Simulation summary

monoclinic AlGa₃N₄ (010) [wurtzite (11-20)]/trigonal GeO₂ (101̄0)
functional: r2SCAN+rVV10
shortest nearest-neighbour distance across the interface: 1.75 Å

Cmcm NiB(010) on Fm-3m Na2Te(110)
functional: r2SCAN+rVV10
shortest nearest-neighbour distance across the interface: 2.73 Å
interface dipole: 2.14 eV

tetragonal TiAlN₂ (001) [rock salt (100)]/cubic InSb (100)
functional: r2SCAN+rVV10
shortest nearest-neighbour distance across the interface: 2.79 Å
interface dipole: -2.48 eV

Pnma PdSi(111) on R-3m AgInO2(01-12)
functional: r2SCAN+rVV10
shortest nearest-neighbour distance across the interface: 1.67 Å
interface dipole: 0.40 eV

tetragonal Ni₃P (110)/cubic GaN (110)
functional: r2SCAN+rVV10
shortest nearest-neighbour distance across the interface: 1.97 Å
interface dipole: 0.15 eV

monoclinic NbAs₂ (201̄)/hexagonal InGaO₃ (101̄2)
functional: r2SCAN+rVV10
shortest nearest-neighbour distance across the interface: 1.83 Å
interface dipole: -0.52 eV

Pm-3m Pd3Sn(111) on P63mc AlN(11-20)
functional: r2SCAN+rVV10
shortest nearest-neighbour distance across the interface: 2.19 Å
interface dipole: 0.55 eV

monoclinic ZrTe₃ (001)/antifluorite Rh₂P (100)
functional: r2SCAN+rVV10
shortest nearest-neighbour distance across the interface: 2.55 Å
work function difference (ZrTe₃ minus Rh₂P): 0.31 eV

B1 MgO (100)/cubic CoCr₂O₄ (100)
functional: r2SCAN+rVV10
shortest nearest-neighbour distance across the interface: 1.98 Å
interface dipole: -1.07 eV

P63/mmc RhTe(10-10) on Fm-3m GeTe(100)
functional: r2SCAN+rVV10
shortest nearest-neighbour distance across the interface: 2.47 Å
interface dipole: 0.18 eV

rhombohedral SrSn₂As₂ (0001)/hexagonal YSF (0001)
functional: r2SCAN+rVV10
shortest nearest-neighbour distance across the interface: 2.98 Å
interface dipole: -0.50 eV

Fd-3m Pd13Te3(110) on P-4m2 InGaSb2(100) [zincblende (110)]
functional: r2SCAN+rVV10
shortest nearest-neighbour distance across the interface: 2.37 Å
interface dipole: 0.66 eV

monoclinic CuAl (001)/cubic ErAuSn (110)
functional: r2SCAN+rVV10
shortest nearest-neighbour distance across the interface: 2.48 Å
interface dipole: 0.36 eV

fcc Cu (100)/scheelite-type CaZnF₄ (001)
functional: r2SCAN+rVV10
shortest nearest-neighbour distance across the interface: 2.18 Å
interface dipole: 0.45 eV

orthorhombic Ti₃B₄ (001)/orthorhombic P (010)
functional: r2SCAN+rVV10
shortest nearest-neighbour distance across the interface: 2.10 Å
interface dipole: -0.82 eV

Pa-3 CoS2(100) on Pmc21 AlInN2(100) [wurtzite (11-20)]
functional: r2SCAN+rVV10
shortest nearest-neighbour distance across the interface: 2.12 Å
interface dipole: 0.29 eV

orthorhombic PdGe (101)/tetragonal HgCdTe₂ (100) [zincblende (110)]
functional: r2SCAN+rVV10
shortest nearest-neighbour distance across the interface: 2.64 Å
interface dipole: 0.19 eV

body-centered cubic Nb (110)/cubic AlP (110)
functional: r2SCAN+rVV10
shortest nearest-neighbour distance across the interface: 2.43 Å
interface dipole: 0.19 eV

P4/nmm CuMnAs(100) on Fm-3m ZrO2(111)
functional: r2SCAN+rVV10
shortest nearest-neighbour distance across the interface: 1.95 Å
interface dipole: 0.11 eV

I-42d MgGeAs2(001) on Ima2 Ba2In2O5(100)
functional: r2SCAN+rVV10
shortest nearest-neighbour distance across the interface: 1.79 Å

rutile-type RuO₂ (100)/orthorhombic La₃TaO₇ (001)
functional: r2SCAN+rVV10
shortest nearest-neighbour distance across the interface: 1.91 Å
interface dipole: 0.28 eV

orthorhombic Hf₃AlN (001)/ilmenite-type CaSnO₃ (101̄4)
functional: r2SCAN+rVV10
shortest nearest-neighbour distance across the interface: 2.04 Å
interface dipole: 0.52 eV

body-centered cubic Nb (100)/rhombohedral BaTiF₆ (101̄0)
functional: r2SCAN+rVV10
shortest nearest-neighbour distance across the interface: 2.12 Å
interface dipole: -0.73 eV

trigonal Co₂AlSi₂ (0001)/zircon-type HfSiO₄ (100)
functional: r2SCAN+rVV10
shortest nearest-neighbour distance across the interface: 1.78 Å
interface dipole: 0.96 eV

hexagonal BaAg₅ (112̄1)/cubic BeS (110)
functional: r2SCAN+rVV10
shortest nearest-neighbour distance across the interface: 2.59 Å
interface dipole: -1.30 eV

L12 ScRh₃ (100)/tetragonal WO₃ (001)
functional: r2SCAN+rVV10
shortest nearest-neighbour distance across the interface: 2.10 Å
interface dipole: -1.49 eV

Fm-3m Al(100) on Ibam SiSe2(010)
functional: r2SCAN+rVV10
shortest nearest-neighbour distance across the interface: 3.32 Å
interface dipole: 0.19 eV

orthorhombic Y₃Ge₄ (001)/cubic Mg₂Ge (111)
functional: r2SCAN+rVV10
shortest nearest-neighbour distance across the interface: 2.60 Å
interface dipole: -0.11 eV

Fm-3m ZrN(100) on Cc Cu2SiSe3(010)
functional: r2SCAN+rVV10
shortest nearest-neighbour distance across the interface: 2.72 Å
interface dipole: -2.71 eV

tetragonal NbPd₃ (001)/monoclinic ZnAs₂ (100)
functional: r2SCAN+rVV10
shortest nearest-neighbour distance across the interface: 2.45 Å
interface dipole: 0.80 eV

cubic PtSn₂ (110)/cubic ScPdSb (110)
functional: r2SCAN+rVV10
shortest nearest-neighbour distance across the interface: 2.75 Å
interface dipole: 0.53 eV

Fm-3m Rh(111) on P-3m1 CaZn2As2(0001)
functional: r2SCAN+rVV10
shortest nearest-neighbour distance across the interface: 2.41 Å
interface dipole: 1.25 eV